First-principles data

Calculations on I migration by the interstitial mechanism in Ni3Al [Pm-3m] (at rest I takes a site of Al and pushes that atom out, at the highest saddle for diffusion in three dimensions, I next to 8 Ni and 4 Al, host Ni displaced off the lattice sites) with r2SCAN (remark: run without spin, though r2SCAN would give the crystal moments) yield a minimum I-Ni distance of 2.38 Å, a minimum I-Al distance of 2.74 Å and a distance from I to the nearest ideal Ni lattice site (vacant) of 0.24 Å. With RPBE, we obtain for interstitial I diffusion in Ni [Fm$\bar{3}$m, No. 225] (ferromagnetic, at rest I takes a site of Ni and pushes that atom out, at the highest saddle for diffusion in three dimensions, I next to 8 Ni, host Ni displaced off the lattice sites) a minimum I-Ni distance of 2.24 Å, a distance from I to the nearest ideal Ni lattice site (vacant) of 1.41 Å and a jump length λ of the iodine atom of 2.18 Å.